Computed values

r2SCAN on HSE06 geometries gives Al on In's site next to Mo on In's site in bixbyite In2O3 [Ia-3] (charge +2, spin 1/2, on the In site with 6 O at a mean 2.18 Å and the In site with 6 O at a mean 2.19 Å, about C1 symmetry, nucleus: In with 6 O at 2.15 to 2.42 Å, 3.43 Å from the atom with the most spin) an indium-115 quadrupole coupling constant eQV_zz/h of 206 MHz and a net unpaired spin inside the atomic Voronoi polyhedron of 0.002 electrons.